DFT results

According to optB88-vdW//r²SCAN+rVV10, the reaction Y(MeCp)3 → Y(MeCp)2* + MeCp* (Y(MeCp)3 = tris(methylcyclopentadienyl)yttrium) at a full inhibitor layer of aniline (bound by aniline → C6H6N* + ½ H2; 4.5 per nm²), less one molecule per cell, on bare TiN(100) slab (1.78 nm² of surface per supercell) (remark: not checked against measurements; a surface atom is drawn up, over an unknown barrier; from a constrained structure, not a true saddle) has a ΔE‡ relative to the separated reactants of 6.11 eV, a ΔE‡ (from the adsorbed state) of 7.14 eV and a shift of the transition-state energy by the inhibitor, inhibited less uninhibited surface, each at its best site of 6.80 eV.

According to r²SCAN+rVV10, the reaction HfCp2Me2 → HfC11H13* + CH3* (HfCp2Me2 = bis(cyclopentadienyl)dimethylhafnium) at a full inhibitor layer of 3-hexyne (bound by hexyne → C6H9* + ½ H2; 2.7 per nm²) on bare Cu(111) slab (1.48 nm² of surface per supercell) (remark: not checked against measurements; a higher saddle may lie on the way; a surface atom is drawn up, over an unknown barrier; an unconfirmed saddle) has a ΔE‡ relative to the separated reactants of 3.42 eV, a ΔE‡ (from the adsorbed state) of 4.00 eV and a shift of the transition-state energy by the inhibitor, inhibited less uninhibited surface, each at its best site of 3.75 eV.

According to r²SCAN+rVV10, the reaction HfCp(NMe2)3 → Hf(C5H5)(NMe2)2* + NMe2* (HfCp(NMe2)3 = (cyclopentadienyl)tris(dimethylamido)hafnium) at a full inhibitor layer of 1-octanethiol (bound by OctSH → C8H17S* + ½ H2; 6.1 per nm²), less one molecule per cell, on bare W(110) (1.48 nm² cell) (remark: not checked against measurements; from a constrained structure, not a true saddle; the inhibitors move aside, over an unknown barrier) has a ΔE‡ relative to the separated reactants of 8.14 eV, a ΔE‡ (from the adsorbed state) of 8.74 eV and a shift of the transition-state energy by the inhibitor, inhibited less uninhibited surface, each at its best site of 11.11 eV.

At the rev-vdW-DF2//r²SCAN+rVV10 level, the reaction O-H* + Hf(NMe2)4 → O-Hf(NMe2)3* + HNMe2 (Hf(NMe2)4 = tetrakis(dimethylamido)hafnium) at a full inhibitor layer of imidazole (bound by imidazole + OH* → C3H3N2* + H2O; 3.3 per nm²) on a-HfO₂ (6.7 OH/nm²) (1.19 nm² of surface per supercell) (remark: not checked against measurements; one patch of a glass that a learned potential made) shows a ΔE‡ relative to the separated reactants of -1.01 eV, a shift of the transition-state energy by the inhibitor, inhibited less uninhibited surface, each at its best site of 0.66 eV, an energy change of reaction from isolated reactants to adsorbed products of -1.49 eV and an energy of the separated products relative to the separated reactants of -1.78 eV.

At the HSE06-D3(BJ)//r²SCAN+rVV10 level, the reaction O-H* + Ru(EtCp)(NC4H4) → O-Ru(EtCp)* + pyrrole (Ru(EtCp)(NC4H4) = (ethylcyclopentadienyl)(pyrrolyl)ruthenium) at a full inhibitor layer of (dimethylamino)trimethylsilane (bound by SiMe3(NMe2) + H* → SiC3H9* + C2H7N; 2.8 per nm²), less one molecule per cell, on amorphous SiO2 with 4.1 OH per nm² (1.45 nm² cell) (remark: not checked against measurements; from a constrained structure, not a true saddle; one patch of a glass that a learned potential made; the slab has a lower form; the top may be a constrained point on the way into the layer) shows a ΔE‡ relative to the separated reactants of 0.50 eV, a ΔE‡ (from the adsorbed state) of 1.28 eV and a shift of the transition-state energy by the inhibitor, inhibited less uninhibited surface, each at its best site of 0.90 eV.

At the r²SCAN+rVV10 level, the reaction Ru(tmm)(CO)3 → Ru(tmm)(CO)2* + CO* (Ru(tmm)(CO)3 = tricarbonyl(trimethylenemethane)ruthenium) at a full inhibitor layer of benzenethiol (bound by PhSH → C6H5S* + ½ H2; 1.9 per nm²) on bare Ru(0001) (1.57 nm² cell) (remark: not checked against measurements; the inhibitors move aside, over an unknown barrier; the top may be a constrained point on the way into the layer) shows a ΔE‡ relative to the separated reactants of 0.07 eV and a shift of the transition-state energy by the inhibitor, inhibited less uninhibited surface, each at its best site of 4.00 eV.